| compound | symmetry | method | elastic constant C44 [GPa] | Poisson's ratio (Hill average) | longitudinal speed of sound in a polycrystal [km/s] | transverse speed of sound in a polycrystal [km/s] | elastic Debye temperature [K] |
|---|---|---|---|---|---|---|---|
| MgScBi | P4/nmm, #129 | PET-OMat-S (machine-learned potential) | 22.06 | 0.262 | 3.486 | 1.980 | 220.8 |